DFT results

crystal & space group & case & method & remark & result \\
\hline
Zr$_2$TiS$_2$Se$_4$ & P3m1, No. 156 & neutral antisite zirconium on the selenium sublattice ($\mathrm{Zr_{Se}}$) (site 2 of 4), vs. pure elements, 36 atoms/cell & PET-MAD-S 1.6+D3(BJ) (machine-learned potential) & doubtful: a label or description may not fit the structure that was computed & defect formation energy 2.20 eV \\
Sn2Ge3 & C2 & Bi substituting for Sn (next to 2 Ge and 2 Sn), 1 in 12 & DFT-LDA & doubtful: it includes the strain energy of another functional's geometry & substitution energy E$_{sub}$ 0.82 eV \\
BeTlCl$_3$ & C2/m, No. 12 & - & r2SCAN meta-GGA & - & theoretical minimum direct band gap 4.598 eV \\
Y$_2$Hf$_3$Zn$_2$ & R3m, No. 160 & - & TM & - & density of states within about 0.4 eV of the Fermi energy 0.707 states/eV per atom \\
Cd$_5$HgSe$_6$ & Cm, No. 8 & substitutional arsenic impurity at the selenium site ($\mathrm{As_{Se}}$) (site 4 of 6), 1-in-18 replacement & DFT (PBEsol) & - & theoretical E$_{LUMO}$ − E$_{HOMO}$ 0.000 eV \\
Th3P4-type Th$_3$Sb$_4$ & - & substitutional tellurium impurity at the antimony site ($\mathrm{Te_{Sb}}$), 1-in-16 replacement & PET-OMat-S (machine-learned potential) & - & substitution energy E$_{sub}$ -0.53 eV \\
MgNi$_3$PdAg$_4$ & Imm2, No. 44 & - & EAM (force field) & - & polycrystalline shear modulus in the Voigt-Reuss-Hill approximation 35.75 GPa; modulus of elasticity (Hill average) 97.02 GPa; maximum phonon frequency at Γ (simulation cell) 327.7 cm-1; ΔH$_{mix}$ relative to MgPd$_4$Ag$_4$ (I4/mmm) and MgNi$_4$Ag$_4$ (I4/mmm) 1.287 meV atom⁻¹; Voigt-Reuss-Hill Poisson ratio ν$_{VRH}$ 0.357; v$_L$ (polycrystal) 4.296 km s⁻¹ \\
Rh2PtSn & P4/mmm & neutral Rh-on-Sn antisite, 32-atom cell & HSE06 hybrid DFT & - & density of states within about 0.4 eV of the Fermi energy 0.576 states/eV per atom \\
Mg$_6$Ir$_2$Rh & - & slab cut parallel to the (0001) plane, slab thickness of about 8 Å, surface indexed in the ordered cell & DFT (PBEsol) & - & a-axis length 4.480 Å; mean nearest-neighbor separation 2.636 Å; thickness between the outermost atoms 7.073 Å \\
AlB2-type VB$_2$ & P6/mmm, No. 191 & substitutional sodium impurity at the vanadium site ($\mathrm{Na_{V}}$), 1-in-8 replacement & WC & - & density of states within about 0.4 eV of the Fermi energy 0.349 states/eV per atom \\
LaNi$_3$Cu$_2$ & P6/mmm, No. 191 & - & r2SCAN meta-GGA & - & density of states within about 0.4 eV of the Fermi energy 0.635 states/eV per atom \\
LaTe$_2$S & Cmcm, No. 63 & freestanding sheet, 2-layer slab & r²SCAN+D3(BJ) & - & mean nearest-neighbor separation 2.944 Å; thickness between the outermost atoms 21.45 Å; mean interlayer distance 12.60 Å \\